B2 RuAl in Pm-3m (-3% uniaxial strain along [111]) was studied in HSE06, where its lowest optical phonon at the zone centre (negative if imaginary) equals 308.1 cm⁻¹. Within r2SCAN, monoclinic HgZn₃S₂Se₂ in Pm (+3% uniaxial strain along [100]) is found to have a lowest optical phonon at the zone centre (negative if imaginary) of 31.94 cm⁻¹. Within r2SCAN+rVV10, trigonal InGeCrF₆ in P3 (+0.75% uniaxial strain along [11-20]) is found to have a lowest optical phonon at the zone centre (negative if imaginary) of 56.71 cm⁻¹. monoclinic K₃Ag₂AuCl₆ in C2/m was studied in PBEsol, where its lowest optical phonon at the zone centre (negative if imaginary) equals 20.48 cm⁻¹. Within PET-OMat-S (machine-learned potential), MgIr2Sn2 in P-3m1 is found to have a lowest optical phonon at the zone centre (negative if imaginary) of 72.83 cm⁻¹. Zr2MoAu in P4/mmm (+2.25% shear strain between [100] and [001]) was studied in r2SCAN, where its lowest optical phonon at the zone centre (negative if imaginary) equals 103.2 cm⁻¹. Within HSE06, cubic Sc₂IrCu in Fm3̄m (+2.4% biaxial strain in the (110) plane, other dimensions held) is found to have a lowest optical phonon at the zone centre (negative if imaginary) of 86.40 cm⁻¹. monoclinic SrAs₂ in P2₁/m was studied in PBEsol, where its lowest optical phonon at the zone centre (negative if imaginary) equals 59.77 cm⁻¹. Within PBEsol, α-CuGaO₂ (+1% biaxial strain in the (10-10) plane, other dimensions held) is found to have a lowest optical phonon at the zone centre (negative if imaginary) of 130.4 cm⁻¹. trigonal GeBi₄Te₇ in P3̄m1 (-1% biaxial strain in the (0001) plane) was studied in GFN1-xTB (tight binding), where its lowest optical phonon at the zone centre (negative if imaginary) equals -147.7 cm⁻¹. Within r2SCAN+D3(BJ), tetragonal Zr₂NbTe₂ in I4/mmm is found to have a lowest optical phonon at the zone centre (negative if imaginary) of 55.61 cm⁻¹. rhombohedral Rb₃MoO₃F₃ in R3 was studied in CHGNet 0.3.0+D3(BJ) (machine-learned potential), where its lowest optical phonon at the zone centre (negative if imaginary) equals 38.61 cm⁻¹. orthorhombic La₂NiZn in Amm2 (+3% biaxial strain in the (001) plane) was studied in r2SCAN, where its lowest optical phonon at the zone centre (negative if imaginary) equals 34.09 cm⁻¹. Within PBEsol, trigonal Cs₂LiAlF₆ in P3̄m1 is found to have a lowest optical phonon at the zone centre (negative if imaginary) of 43.59 cm⁻¹, a mean electronic relative permittivity of 2.217, a long-wavelength refractive index (mean over directions) of 1.489 and a birefringence (extraordinary less ordinary index) of -0.017. Within PBEsol, trigonal RbLiGeF₆ in P312 (on the lattice of CsLiGeF6) is found to have a lowest optical phonon at the zone centre (negative if imaginary) of 50.08 cm⁻¹, a mean electronic relative permittivity of 1.874, a long-wavelength refractive index (mean over directions) of 1.369 and a birefringence (extraordinary less ordinary index) of -0.005. Within r2SCAN, MnCd3O4 in Pmmm (on the lattice of MgCd3O4) is found to have a lowest optical phonon at the zone centre (negative if imaginary) of 92.37 cm⁻¹. Pb3CdSnS5 in R3m (-1% uniaxial strain along [0001]) was studied in PBEsol, where its lowest optical phonon at the zone centre (negative if imaginary) equals 36.39 cm⁻¹. Within r2SCAN, tetragonal Ir₃Ga₂Al in P4/mmm (+0.75% biaxial strain in the (001) plane) is found to have a lowest optical phonon at the zone centre (negative if imaginary) of 68.21 cm⁻¹. Within r2SCAN+D3(BJ), cubic ZrO2 in Fm-3m is found to have a lowest optical phonon at the zone centre (negative if imaginary) of 251.4 cm⁻¹, a mean electronic relative permittivity of 5.309, a long-wavelength refractive index (mean over directions) of 2.304 and a birefringence (extraordinary less ordinary index) of 0.000. Measurements on it find an electronic permittivity of 4.8 (cubic) and a refractive index of 2.17 (cubic). Measurements on ZrO2 (baddeleyite, P21/c) find a size of the birefringence of 0.07 (single crystal, at 589 nm). rhombohedral GaAl₂B₂Sb₅ in R3m was studied in PBEsol, where its lowest optical phonon at the zone centre (negative if imaginary) equals 35.92 cm⁻¹. Within PBEsol, orthorhombic PdNiAuIn in Pmmm (-1% biaxial strain in the (001) plane) is found to have a lowest optical phonon at the zone centre (negative if imaginary) of 91.69 cm⁻¹. SrPbN2 in I-42d was studied in PBEsol, where its lowest optical phonon at the zone centre (negative if imaginary) equals 99.16 cm⁻¹. cubic GeF₄ in I4̄3m (at 3 GPa) was studied in vdW-DF3-opt1, where its lowest optical phonon at the zone centre (negative if imaginary) equals 153.2 cm⁻¹. Within PET-OMAD-S+D3(BJ) (machine-learned potential), monoclinic InAsS₃ in C2/m is found to have a lowest optical phonon at the zone centre (negative if imaginary) of -28.63 cm⁻¹. Within r2SCAN, trigonal Sc₂InAl₃N₆ in P3̄m1 is found to have a lowest optical phonon at the zone centre (negative if imaginary) of 97.37 cm⁻¹, a mean lattice thermal conductivity at 300 K of 12.66 W/(m K), a lattice thermal conductivity across the c axis at 300 K of 13.60 W/(m K), a lattice thermal conductivity along the c axis at 300 K of 10.79 W/(m K) and a mean lattice thermal conductivity at 300 K with a single isotope of each element of 12.67 W/(m K). Within PBEsol, CsBi2F7 in Cmmm (-0.75% uniaxial strain along [001]) is found to have a lowest optical phonon at the zone centre (negative if imaginary) of -32.60 cm⁻¹. Within PET-MAD-S 1.6 (machine-learned potential), rhombohedral SrAg₂Al in R3̄m is found to have a lowest optical phonon at the zone centre (negative if imaginary) of 86.03 cm⁻¹. Bi2Se2IBr in Pm was studied in rVV10, where its lowest optical phonon at the zone centre (negative if imaginary) equals 37.61 cm⁻¹. Within PET-OMAD-S (machine-learned potential), monoclinic AgPO₃ in C2/m is found to have a lowest optical phonon at the zone centre (negative if imaginary) of 77.37 cm⁻¹. L12 Fe₃Pt in Pm3̄m (+1.2% biaxial strain in the (110) plane) was studied in r2SCAN, where its lowest optical phonon at the zone centre (negative if imaginary) equals 113.3 cm⁻¹. orthorhombic Cu₂ZnSnS₂Te₂ in Fmm2 (at 4 GPa) was studied in PBEsol, where its lowest optical phonon at the zone centre (negative if imaginary) equals 41.56 cm⁻¹. Within WC, cubic Ag₃Cd in Pm3̄m is found to have a lowest optical phonon at the zone centre (negative if imaginary) of 108.4 cm⁻¹.